Calculated properties

compound  space group  method  remark  formation energy from the elements [eV per atom]
In2Ga3P3As2  R3m  r2SCAN+SOC  doubtful: it includes the strain energy of another functional's geometry  -0.41
tetragonal BaAl₂S₄  I422  r2SCAN  -  -1.74